First-principles data

hexagonal CaPt₅ (P6/mmm) / LAK (remark: not checked against measurements) / G/A (ballistic) across (0001): 0.718 ×10¹⁵ S/m² / G/A (ballistic) across (10-10): 0.507 ×10¹⁵ S/m² / G/A (ballistic) across (11-20): 0.519 ×10¹⁵ S/m² / G/A (ballistic) across (10-11): 0.700 ×10¹⁵ S/m² / orientation-averaged ballistic conductance per unit area: 0.636 ×10¹⁵ S/m²
tetragonal LiGe (I4₁/a), r2SCAN-relaxed structure / LAK (remark: its Fermi surface is small, so slight doping could change this greatly) / G/A (ballistic) across (001): 0.0193 ×10¹⁵ S/m² / G/A (ballistic) across (100): 0.0232 ×10¹⁵ S/m² / G/A (ballistic) across (110): 0.0232 ×10¹⁵ S/m² / G/A (ballistic) across (101): 0.0217 ×10¹⁵ S/m² / G/A (ballistic) across (111): 0.0223 ×10¹⁵ S/m²
A15 Ta₃Sb, r2SCAN-relaxed structure / GGA-PBEsol / G/A (ballistic) across (001): 0.238 ×10¹⁵ S/m² / G/A (ballistic) across (110): 0.246 ×10¹⁵ S/m² / G/A (ballistic) across (111): 0.255 ×10¹⁵ S/m²
rhombohedral Ti₅Al₂C₃ (R-3m), r2SCAN-relaxed structure / HSE06 / G/A (ballistic) across (0001): 0.136 ×10¹⁵ S/m² / G/A (ballistic) across (10-10): 0.483 ×10¹⁵ S/m² / G/A (ballistic) across (11-20): 0.462 ×10¹⁵ S/m² / G/A (ballistic) across (10-11): 0.482 ×10¹⁵ S/m²
hexagonal LuPdIn (P-62m) / r²SCAN (remark: not checked against measurements) / G/A (ballistic) across (0001): 0.634 ×10¹⁵ S/m² / G/A (ballistic) across (10-10): 0.350 ×10¹⁵ S/m² / G/A (ballistic) across (11-20): 0.360 ×10¹⁵ S/m² / G/A (ballistic) across (10-11): 0.619 ×10¹⁵ S/m² / orientation-averaged ballistic conductance per unit area: 0.495 ×10¹⁵ S/m²
orthorhombic zirconium diphosphide (ZrP₂) (Pnma), after r2SCAN structural relaxation, unit cell with b < a < c / LAK / G/A (ballistic) across (111): 0.153 ×10¹⁵ S/m²
Heusler YPd2Pb (Fm-3m), r2SCAN structure / GGA-PBEsol (remark: the lattice has imaginary phonons at 295 K in one or more functionals) / G/A (ballistic) across (001): 0.570 ×10¹⁵ S/m² / G/A (ballistic) across (110): 0.567 ×10¹⁵ S/m² / G/A (ballistic) across (111): 0.580 ×10¹⁵ S/m²
B2 RhBe / TASK (remark: not checked against measurements) / G/A (ballistic) across (001): 1.34 ×10¹⁵ S/m² / G/A (ballistic) across (110): 1.36 ×10¹⁵ S/m² / G/A (ballistic) across (111): 1.37 ×10¹⁵ S/m² / orientation-averaged ballistic conductance per unit area: 1.35 ×10¹⁵ S/m²
Co2Si-type Pd₂Sn, after r2SCAN structural relaxation, unit cell with b < a < c / GGA-PBEsol / G/A (ballistic) across (001): 0.462 ×10¹⁵ S/m² / G/A (ballistic) across (100): 0.539 ×10¹⁵ S/m² / G/A (ballistic) across (010): 0.565 ×10¹⁵ S/m² / G/A (ballistic) across (110): 0.567 ×10¹⁵ S/m² / G/A (ballistic) across (101): 0.502 ×10¹⁵ S/m² / G/A (ballistic) across (011): 0.544 ×10¹⁵ S/m²
trigonal barium disilicide (P-3m1), r2SCAN-relaxed structure / GGA-PBEsol / G/A (ballistic) across (0001): 0.292 ×10¹⁵ S/m² / G/A (ballistic) across (10-10): 0.324 ×10¹⁵ S/m² / G/A (ballistic) across (11-20): 0.328 ×10¹⁵ S/m² / G/A (ballistic) across (10-11): 0.308 ×10¹⁵ S/m²
CoSn-type NiIn / r²SCAN (remark: not checked against measurements) / G/A (ballistic) across (0001): 0.916 ×10¹⁵ S/m² / G/A (ballistic) across (10-10): 0.325 ×10¹⁵ S/m² / G/A (ballistic) across (11-20): 0.327 ×10¹⁵ S/m² / G/A (ballistic) across (10-11): 0.710 ×10¹⁵ S/m² / orientation-averaged ballistic conductance per unit area: 0.564 ×10¹⁵ S/m²
TaRuP (Pnma), r2SCAN structure, axes b < a < c / r²SCAN / G/A (ballistic) across (001): 0.136 ×10¹⁵ S/m² / G/A (ballistic) across (100): 0.196 ×10¹⁵ S/m² / G/A (ballistic) across (010): 0.210 ×10¹⁵ S/m² / G/A (ballistic) across (110): 0.211 ×10¹⁵ S/m² / G/A (ballistic) across (101): 0.178 ×10¹⁵ S/m² / G/A (ballistic) across (011): 0.201 ×10¹⁵ S/m²
orthorhombic NbNiGe (Pnma), after r2SCAN structural relaxation, unit cell with b < a < c / HSE06 / G/A (ballistic) across (001): 0.323 ×10¹⁵ S/m² / G/A (ballistic) across (100): 0.460 ×10¹⁵ S/m² / G/A (ballistic) across (010): 0.294 ×10¹⁵ S/m² / G/A (ballistic) across (110): 0.321 ×10¹⁵ S/m² / G/A (ballistic) across (101): 0.414 ×10¹⁵ S/m² / G/A (ballistic) across (011): 0.312 ×10¹⁵ S/m²
hexagonal Mg₃Au (P6₃cm), r2SCAN-relaxed structure / r²SCAN / G/A (ballistic) across (0001): 0.404 ×10¹⁵ S/m² / G/A (ballistic) across (10-10): 0.470 ×10¹⁵ S/m² / G/A (ballistic) across (11-20): 0.484 ×10¹⁵ S/m² / G/A (ballistic) across (10-11): 0.461 ×10¹⁵ S/m²
C49 titanium disilicide / HSE06 (remark: not checked against measurements) / G/A (ballistic) across (001): 0.366 ×10¹⁵ S/m² / G/A (ballistic) across (100): 0.349 ×10¹⁵ S/m² / G/A (ballistic) across (010): 0.207 ×10¹⁵ S/m² / G/A (ballistic) across (110): 0.343 ×10¹⁵ S/m² / G/A (ballistic) across (101): 0.370 ×10¹⁵ S/m² / G/A (ballistic) across (011): 0.359 ×10¹⁵ S/m²
hexagonal Mg₂Cu₃Si (P6₃/mmc) / HSE06 (remark: not checked against measurements) / G/A (ballistic) across (0001): 0.635 ×10¹⁵ S/m² / G/A (ballistic) across (10-10): 0.386 ×10¹⁵ S/m² / G/A (ballistic) across (11-20): 0.399 ×10¹⁵ S/m² / G/A (ballistic) across (10-11): 0.475 ×10¹⁵ S/m² / orientation-averaged ballistic conductance per unit area: 0.499 ×10¹⁵ S/m²
hexagonal LaNiSb (P6₃/mmc), r2SCAN-relaxed structure / r²SCAN / G/A (ballistic) across (0001): 0.109 ×10¹⁵ S/m² / G/A (ballistic) across (10-10): 0.216 ×10¹⁵ S/m² / G/A (ballistic) across (11-20): 0.213 ×10¹⁵ S/m² / G/A (ballistic) across (10-11): 0.206 ×10¹⁵ S/m²
HfRhSi (Pnma), r2SCAN structure, axes b < a < c / r²SCAN / G/A (ballistic) across (111): 0.458 ×10¹⁵ S/m²
cubic La₄RuCd (F-43m), r2SCAN-relaxed structure / r2SCAN+SOC / G/A (ballistic) across (001): 0.182 ×10¹⁵ S/m² / G/A (ballistic) across (110): 0.181 ×10¹⁵ S/m² / G/A (ballistic) across (111): 0.181 ×10¹⁵ S/m²
orthorhombic Pt₂Ga (Pmma), structure optimized with r2SCAN, axes chosen so that a > c > b / r²SCAN / G/A (ballistic) across (111): 0.148 ×10¹⁵ S/m²
tetragonal BaPtSi₃ (I4mm), r2SCAN-relaxed structure / r²SCAN / G/A (ballistic) across (001): 0.343 ×10¹⁵ S/m² / G/A (ballistic) across (100): 0.486 ×10¹⁵ S/m² / G/A (ballistic) across (110): 0.483 ×10¹⁵ S/m² / G/A (ballistic) across (101): 0.474 ×10¹⁵ S/m² / G/A (ballistic) across (111): 0.475 ×10¹⁵ S/m²
orthorhombic LuPtAl (Pnma), after r2SCAN structural relaxation, unit cell with b < a < c / LAK / G/A (ballistic) across (001): 0.315 ×10¹⁵ S/m² / G/A (ballistic) across (100): 0.417 ×10¹⁵ S/m² / G/A (ballistic) across (010): 0.435 ×10¹⁵ S/m² / G/A (ballistic) across (110): 0.450 ×10¹⁵ S/m² / G/A (ballistic) across (101): 0.411 ×10¹⁵ S/m² / G/A (ballistic) across (011): 0.420 ×10¹⁵ S/m²
tetragonal Ti₂ReB₂ (P4/mbm), r2SCAN-relaxed structure / r²SCAN / G/A (ballistic) across (001): 0.599 ×10¹⁵ S/m² / G/A (ballistic) across (100): 0.326 ×10¹⁵ S/m² / G/A (ballistic) across (110): 0.308 ×10¹⁵ S/m² / G/A (ballistic) across (101): 0.538 ×10¹⁵ S/m² / G/A (ballistic) across (111): 0.494 ×10¹⁵ S/m²
orthorhombic YAlSi (Cmcm), r2SCAN-optimized geometry with lattice parameters a < c < b / LAK / G/A (ballistic) across (111): 0.437 ×10¹⁵ S/m²